Simulation summary

Within ωB97X-D3(BJ), the pre-reactive complex for gas-phase ligand exchange between NbH2Cl3 and BH3 to form NbH3Cl2 and BH2Cl (spin singlet) is found to have an entropy minus the summed entropies of the isolated reactants, all at 1 bar and 298 K of -171.4 J/(mol K), a Nb–B distance for the extra bond between the two reactants of 2.20 Å, a Nb-B Mayer bond order (extra bond between the reactants) of 0.70, a Nb–H distance for the extra bond between the two reactants of 2.10 Å, a Nb-H Mayer bond order (extra bond between the reactants) of 0.23 and a H–B distance for the extra bond between the two reactants of 1.27 Å.
the exit-channel complex of the gas-phase NbF5 + In(CH3)3 → Nb(CH3)F4 + In(CH3)2F ligand exchange (spin singlet) was studied in ωB97X-D3(BJ), where its entropy minus the summed entropies of the isolated reactants, all at 1 bar and 298 K equals -175.0 J/(mol K), its F–In distance for the extra bond between the two reactants equals 2.21 Å, its F-In Mayer bond order (extra bond between the reactants) equals 0.25 and its overall charge on the first reactant's atoms by Hirshfeld (stockholder) partitioning equals -0.29 e.
Within ωB97X-D3(BJ), the pre-reactive complex for gas-phase ligand exchange between ScH2Cl and BH3 to form ScH3 and BH2Cl (spin singlet) is found to have an entropy minus the summed entropies of the isolated reactants, all at 1 bar and 298 K of -141.5 J/(mol K), a Sc–B distance for the extra bond between the two reactants of 2.25 Å, a Sc-B Mayer bond order (extra bond between the reactants) of 0.54, a Sc–H distance for the extra bond between the two reactants of 2.06 Å, a Sc-H Mayer bond order (extra bond between the reactants) of 0.29 and a H–B distance for the extra bond between the two reactants of 1.25 Å.
Within ωB97X-D3(BJ), the gas-phase adduct of SiF3OH with H2O preceding protonolysis to SiF2(OH)2 and HF (spin singlet) is found to have an entropy minus the summed entropies of the isolated reactants, all at 1 bar and 298 K of -109.2 J/(mol K) and an overall charge on the first reactant's atoms by Hirshfeld (stockholder) partitioning of -0.13 e.
the pre-reactive complex for gas-phase ligand exchange between SiH(OCH3)3 and AlH3 to form SiH2(OCH3)2 and AlH2(CH3O) (spin singlet) was studied in ωB97X-D3(BJ), where its entropy minus the summed entropies of the isolated reactants, all at 1 bar and 298 K equals -157.0 J/(mol K) and its overall charge on the first reactant's atoms by Hirshfeld (stockholder) partitioning equals 0.29 e.
Within ωB97X-D3(BJ), the reactant complex of the gas-phase abstraction Ru(MeCp)2 + CH3 → Ru(cyclo[C(CH2)CHCHCHCH])(MeCp) + CH4 (doublet) is found to have an entropy minus the summed entropies of the isolated reactants, all at 1 bar and 298 K of -84.3 J/(mol K), an overall charge on the first reactant's atoms by Hirshfeld (stockholder) partitioning of 0.00 e and an α minus β electron population on the first reactant's atoms of 0.02.
an intermediate of the gas-phase ligand exchange Mo((CH3)3CN)2(N(CH3)2)2 + BH3 → MoH((CH3)3CN)2(N(CH3)2) + BH2N(CH3)2 (singlet, with both the old and the new bonds) was studied in ωB97X-D3(BJ), where its entropy minus the summed entropies of the isolated reactants, all at 1 bar and 298 K equals -175.6 J/(mol K), its Mo–B distance for the extra bond between the two reactants equals 2.55 Å, its Mo-B Mayer bond order (extra bond between the reactants) equals 0.16 and its overall charge on the first reactant's atoms by Hirshfeld (stockholder) partitioning equals 0.29 e.
Within ωB97X-D3(BJ), an intermediate of the gas-phase oxidative addition Rh(EtCp) + GeH4 → RhH(EtCp)(GeH3) (S = 1, with both the original and the newly formed bonds) is found to have an entropy minus the summed entropies of the isolated reactants, all at 1 bar and 298 K of -142.4 J/(mol K), an overall charge on the first reactant's atoms by Hirshfeld (stockholder) partitioning of 0.11 e and an α minus β electron population on the first reactant's atoms of 1.85.
the product complex of the gas-phase ligand exchange Ir(acac)3 + BH3 → IrH(acac)2 + BH2OC(CH3)(CHC(CH3)(O)) (singlet; acac: acetylacetonate) was studied in ωB97X-D3(BJ), where its entropy minus the summed entropies of the isolated reactants, all at 1 bar and 298 K equals -137.6 J/(mol K) and its overall charge on the first reactant's atoms by Hirshfeld (stockholder) partitioning equals 0.16 e.
Within ωB97X-D3(BJ), the reactant complex of the gas-phase protolysis MoOCl3 + N2H4 → MoO(NH2NH)Cl2 + HCl (doublet) is found to have an entropy minus the summed entropies of the isolated reactants, all at 1 bar and 298 K of -183.2 J/(mol K), an overall charge on the first reactant's atoms by Hirshfeld (stockholder) partitioning of -0.27 e and an α minus β electron population on the first reactant's atoms of 0.99.
the pre-reactive complex for gas-phase ligand exchange between MoOF4 and Al(C2H5)3 to form MoO(C2H5)F3 and Al(C2H5)2F (spin singlet) was studied in ωB97X-D3(BJ), where its entropy minus the summed entropies of the isolated reactants, all at 1 bar and 298 K equals -169.6 J/(mol K), its Mo–C distance for the extra bond between the two reactants equals 3.23 Å, its Mo-C Mayer bond order (extra bond between the reactants) equals 0.12 and its overall charge on the first reactant's atoms by Hirshfeld (stockholder) partitioning equals 0.17 e.
the reactant complex of the gas-phase abstraction Pt(MeCp)(CH3)3 + Br → Pt(cyclo[C(CH2)CHCHCHCH])(CH3)3 + HBr (S = 1/2) was studied in ωB97X-D3(BJ), where its entropy minus the summed entropies of the isolated reactants, all at 1 bar and 298 K equals -112.6 J/(mol K), its Pt–Br distance for the extra bond between the two reactants equals 2.50 Å, its Pt-Br Mayer bond order (extra bond between the reactants) equals 0.65, its overall charge on the first reactant's atoms by Hirshfeld (stockholder) partitioning equals 0.37 e and its α minus β electron population on the first reactant's atoms equals 0.97.
the reactant complex of the gas-phase protolysis Ta((CH3)3CN)(N(CH3)2)3 + (CH3)2NNH2 → Ta(CH3N(CH3)NH)((CH3)3CN)(N(CH3)2)2 + HN(CH3)2 (spin singlet) was studied in ωB97X-D3(BJ), where its entropy minus the summed entropies of the isolated reactants, all at 1 bar and 298 K equals -199.5 J/(mol K) and its overall charge on the first reactant's atoms by Hirshfeld (stockholder) partitioning equals -0.19 e.
the reactant complex of the gas-phase protolysis HfF4 + CH3CH2OH → Hf(CH3CH2O)F3 + HF (singlet) was studied in ωB97X-D3(BJ), where its entropy minus the summed entropies of the isolated reactants, all at 1 bar and 298 K equals -133.8 J/(mol K) and its overall charge on the first reactant's atoms by Hirshfeld (stockholder) partitioning equals -0.27 e.
Within ωB97X-D3(BJ), the product complex of the gas-phase protolysis Rh(MeCp)(chd) + HBr → Rh(chd)Br + MeCpH (singlet; MeCpH: 1-methylcyclopentadiene, chd: 1,3-cyclohexadiene) is found to have an entropy minus the summed entropies of the isolated reactants, all at 1 bar and 298 K of -161.4 J/(mol K) and an overall charge on the first reactant's atoms by Hirshfeld (stockholder) partitioning of 0.30 e.
an intermediate of the gas-phase silylation Mo(N(CH3)2)4 + SiH2Cl2 → Mo(N(CH3)2)3(SiHCl2) + HN(CH3)2 (singlet, whose only reacting bonds are the old Mo-N and the new H-N) was studied in ωB97X-D3(BJ), where its entropy minus the summed entropies of the isolated reactants, all at 1 bar and 298 K equals -163.9 J/(mol K), its Mo–Cl distance for the extra bond between the two reactants equals 2.71 Å, its Mo-Cl Mayer bond order (extra bond between the reactants) equals 0.47 and its overall charge on the first reactant's atoms by Hirshfeld (stockholder) partitioning equals 0.40 e.
the exit-channel complex of the gas-phase HfCl4 + Ga(CH3)3 → Hf(CH3)Cl3 + Ga(CH3)2Cl ligand exchange (spin singlet) was studied in ωB97X-D3(BJ), where its entropy minus the summed entropies of the isolated reactants, all at 1 bar and 298 K equals -156.2 J/(mol K), its Cl–Ga distance for the extra bond between the two reactants equals 2.38 Å, its Cl-Ga Mayer bond order (extra bond between the reactants) equals 0.49 and its overall charge on the first reactant's atoms by Hirshfeld (stockholder) partitioning equals -0.06 e.
the exit-channel complex of the gas-phase WH2(O)F2 + BH3 → WH3(O)F + BH2F ligand exchange (spin singlet) was studied in ωB97X-D3(BJ) (ωB97X-V for some structures), where its entropy minus the summed entropies of the isolated reactants, all at 1 bar and 298 K equals -150.1 J/(mol K).
the reactant complex of the gas-phase ligand exchange WH2Br3 + AlH3 → WH3Br2 + AlH2Br (doublet) was studied in ωB97X-D3(BJ), where its entropy minus the summed entropies of the isolated reactants, all at 1 bar and 298 K equals -163.7 J/(mol K), its W–Al distance for the extra bond between the two reactants equals 2.67 Å, its W-Al Mayer bond order (extra bond between the reactants) equals 0.52, its H–Al distance for the extra bond between the two reactants equals 1.78 Å, its H-Al Mayer bond order (extra bond between the reactants) equals 0.36 and its overall charge on the first reactant's atoms by Hirshfeld (stockholder) partitioning equals -0.02 e.
Within ωB97X-D3(BJ), the pre-reactive complex for gas-phase ligand exchange between WO2Cl2 and Ga(CH3)3 to form WO2(CH3)Cl and Ga(CH3)2Cl (spin singlet) is found to have an entropy minus the summed entropies of the isolated reactants, all at 1 bar and 298 K of -190.4 J/(mol K), an O–Ga distance for the extra bond between the two reactants of 2.09 Å, an O-Ga Mayer bond order (extra bond between the reactants) of 0.33 and an overall charge on the first reactant's atoms by Hirshfeld (stockholder) partitioning of -0.02 e.
Within ωB97X-D3(BJ), the pre-reactive complex for gas-phase ligand exchange between Sn(C2H5)Cl3 and Zn(C2H5)2 to form Sn(C2H5)2Cl2 and Zn(C2H5)Cl (spin singlet) is found to have an entropy minus the summed entropies of the isolated reactants, all at 1 bar and 298 K of -187.3 J/(mol K) and an overall charge on the first reactant's atoms by Hirshfeld (stockholder) partitioning of 0.11 e.
an intermediate of the gas-phase ligand exchange MnCp2 + AlH3 → MnHCp + AlH2Cp (sextet, with both the old and the new bonds) was studied in ωB97X-D3(BJ) (remark: a ground state's spin is unsure), where its entropy minus the summed entropies of the isolated reactants, all at 1 bar and 298 K equals -138.2 J/(mol K).
Within ωB97X-D3(BJ), the reactant complex of the gas-phase protolysis Rh(C2H4)2Cp + CH3C(O)OH → Rh(CH3C(O)O)(C2H4)2 + CpH (spin singlet) is found to have an entropy minus the summed entropies of the isolated reactants, all at 1 bar and 298 K of -171.9 J/(mol K) and an overall charge on the first reactant's atoms by Hirshfeld (stockholder) partitioning of 0.05 e.
the pre-reactive complex for gas-phase ligand exchange between HfH2I2 and AlH3 to form HfH3I and AlH2I (spin singlet) was studied in ωB97X-D3(BJ), where its entropy minus the summed entropies of the isolated reactants, all at 1 bar and 298 K equals -155.5 J/(mol K), its Hf–Al distance for the extra bond between the two reactants equals 2.63 Å, its Hf-Al Mayer bond order (extra bond between the reactants) equals 0.57, its Hf–H distance for the extra bond between the two reactants equals 2.11 Å, its Hf-H Mayer bond order (extra bond between the reactants) equals 0.33 and its H–Al distance for the extra bond between the two reactants equals 1.69 Å.